Calculated properties

r2SCAN meta-GGA predicts that scandium titanium carbide (Sc$_{3}$Ti$_{13}$C$_{8}$) (R$\bar{3}$m, no. 166) has a V/N of 14.0 Å³ per atom. r2SCAN meta-GGA gives the (101) surface of Zn3TaN4 (Pmn21) a specific surface energy of 0.85 J m⁻². r2SCAN+rVV10 predicts that a (0001)-oriented surface of calcium scandium gallium sulfide (Ca$_{3}$Sc$_{8}$Ga$_{3}$S$_{16}$) (R$\bar{3}$m, no. 166) has an E$_{vac}$ − E$_{F}$ of 3.94 eV. r2SCAN meta-GGA predicts that Cs$_{2}$O$_{6}$P$_{2}$Sr (R$\bar{3}$m, no. 166) has a bulk elastic modulus of 62 GPa. r2SCAN+rVV10 predicts that the (10-11) surface of KSc2AsS2 (P63/mmc) (remark: may be polar) has a specific surface energy of 0.88 J m⁻². HSE06 hybrid DFT gives Y2Co2O7 (Fd-3m) a calculated E$_{g}$^dir of 2.16 eV. r2SCAN+D4 gives AsTe$_{2}$ (C2, no. 5) a formation enthalpy of 0.03 eV per atom. r2SCAN meta-GGA predicts that CaAg (Cmcm) has a net magnetization of 0.00 μB/atom. r2SCAN meta-GGA gives BaGeO$_{4}$Sr (Pnma, no. 62) a formation enthalpy of -2.74 eV per atom. r2SCAN meta-GGA predicts that iron cobalt silicide (Fe$_{5}$Co$_{4}$Si) (Cmmm, no. 65) has a net magnetization of 2.08 μB/atom. the study of adsorption in HSE06+D4 (starting from r2SCAN's structures) predicts that a (01$\bar{1}$2)-oriented surface of scandium hafnium tantalum nitride (Sc$_{3}$Hf$_{4}$TaN$_{8}$) (R$\bar{3}$m, no. 166) (remark: on one of two sides that nearly tie) has an adsorption energy ΔE_H calculated with HSE06+D4 of -0.66 eV and an E$_{ads}$(H) − E$_{ads}$(N) (HSE06+D4) of -0.42 eV. r2SCAN meta-GGA predicts that tantalum tin carbide (Ta$_{9}$Sn$_{2}$C$_{6}$) (P$\bar{3}$1m, no. 162) has a ρ$_{calc}$ of 13.01 g/cc, a signed distance to the hull of all other phases (positive above) of 200 meV/atom, a cohesive energy of 7.71 eV per atom and a total DOS at the Fermi energy of 0.48 per eV per atom.